First-principles data

MnK<sub>3</sub>H<sub>5</sub> (I4/mcm) was studied in r2SCAN, where its average volume per atom equals 18 Å^3/atom. Ca<sub>6</sub>Sb<sub>2</sub>ON (Fm-3m) was studied in r2SCAN, where its average volume per atom equals 22 Å^3/atom. Within r2SCAN+U, NiGa2O4 (Imma) is found to have an average volume per atom of 10 Å^3/atom. Within r2SCAN+rVV10, InNaK<sub>2</sub>Cl<sub>4</sub> (P2/m) is found to have an average volume per atom of 29 Å^3/atom.